First-principles data

## Lu2Ni2Al [Immm]
DFT-r2SCAN results
ε_2^inter(3 eV): 12
ε_2^inter(5 eV): 6.1

## C40 niobium disilicide [#180]
DFT-r2SCAN results
ε_2^inter(0.5 eV): 37
ε_2^inter(0.75 eV): 11
ε_2^inter(1 eV): 11
ε_2^inter(1.25 eV): 13
ε_2^inter(1.5 eV): 17
ε_2^inter(2 eV): 17